Cl-covered Rh(111) at a coverage of 1.3 Cl atoms/nm², starting from the clean surface, 0.75 nm^2 surface supercell | rev-vdW-DF2//r2SCAN+rVV10 (remark: its electronic state is in doubt; r2SCAN+rVV10 missed its lab check on level shifts; r2SCAN+rVV10's magnetism here may be an artefact) | work function 5.36 eV | shift in work function (ΔΦ) caused by the surface modification -0.09 eV
S-covered Cu(100) at a coverage of 11.8 S atoms/nm², starting from the clean surface, 1.01 nm^2 surface supercell | RPBE//r2SCAN+rVV10 (remark: a rebuilt layer, which a real surface needn't reach; r2SCAN+rVV10 missed its lab check on level shifts) | work function 5.12 eV | shift in work function (ΔΦ) caused by the surface modification 0.78 eV
initially bare Nb(110), after adsorbing 1.1 F per nm², 0.92 nm² cell | RPBE//r2SCAN+rVV10 (remark: r2SCAN+rVV10 missed its lab check on level shifts) | work function 4.32 eV | shift in work function (ΔΦ) caused by the surface modification -0.06 eV
hexagonal vanadium silicide (VSi2) (space group P6_222), free-standing (0001) slab, 1.48 nm thick,, number of atomic layers N = 7 | PBEsol on rescaled r2SCAN geometries (remark: this method missed its lab check on elements' work functions) | work function 4.17 eV
hexagonal Co (space group P6_3/mmc), free-standing wire, 1.19 nm across and running along [10-10],, 46-atom repeat unit | GGA-PBEsol (remark: this method missed its lab check on elements' work functions) | work function 4.52 eV
cubic Os-Al compound OsAl (space group Pm-3m), free-standing wire, 0.48 nm across and running along [100],, 4-atom Al2Os2 repeat unit | PBEsol on rescaled r2SCAN geometries (remark: this method missed its lab check on elements' work functions) | work function 4.23 eV
cubic Nb-Al compound Nb3Al (space group Pm-3n), free-standing wire, 0.58 nm across and running along [110],, 11-atom Al3Nb8 repeat unit | r²SCAN (remark: this method missed its lab check on elements' work functions; partly reconstructed from the ideal cut; magnetic here, unlike the bulk, perhaps spuriously; counted from a Fermi level inside its gap) | work function 3.60 eV
H-covered Ru(10-10) at a coverage of 1.1 H atoms/nm², starting from the clean surface, 0.92 nm^2 surface supercell | rev-vdW-DF2//r2SCAN+rVV10 (remark: r2SCAN+rVV10 missed its lab check on level shifts; r2SCAN+rVV10's magnetism here may be an artefact) | work function 5.11 eV | shift in work function (ΔΦ) caused by the surface modification 0.10 eV
hexagonal molybdenum phosphide (MoP) (space group P-6m2), free-standing wire, 1.91 nm across and running along [2-1-10],, 64-atom Mo32P32 repeat unit | r²SCAN (remark: this method missed its lab check on elements' work functions; magnetic here, unlike the bulk, perhaps spuriously) | work function 4.50 eV
Pt2Al3 (space group P-3m1), free-standing 2.08 nm thick (0001) film, 20 atomic layers, both faces Al-terminated and cut 0.97 Å above the next Pt layer | r²SCAN (remark: this method missed its lab check on elements' work functions) | work function 4.32 eV
tetragonal Al-Hf compound Al3Hf (space group I4/mmm), free-standing (101) slab, 2.96 nm thick,, D0_22, 33-layer slab, both surfaces Al-terminated, cleavage plane 0.90 Å above the next Al plane | r²SCAN (remark: this method missed its lab check on elements' work functions; partly reconstructed from the ideal cut) | work function 4.17 eV
adlayer of NiCp on Ni/Si-terminated NiSi(010) (axes b < a < c), cell cross-section 1.73 nm^2 | rev-vdW-DF2 (remark: the surface itself rearranges; a forced packing, past saturation) | Φ(θ = 4.0 nm⁻²) 4.24 eV | mean Bader charge per adsorbate at 4.0 per nm² -0.45 e